Simulation summary

Formula; Case; Functional; Remark; Typical distance from C to the nearest C [Å]; Typical distance from C to the nearest W [Å]; Typical distance from C to the nearest Si [Å]; Typical distance from W to the nearest W [Å]; Typical distance from W to the nearest Si [Å]; Typical distance from Si to the nearest Si [Å]
amorphous W30Si45C25; melt-quenched; PBEsol; "some light atoms bonded to each other; a learned potential made the glass"; 2.78; 2.10; 1.92; 2.82; 2.50; 2.45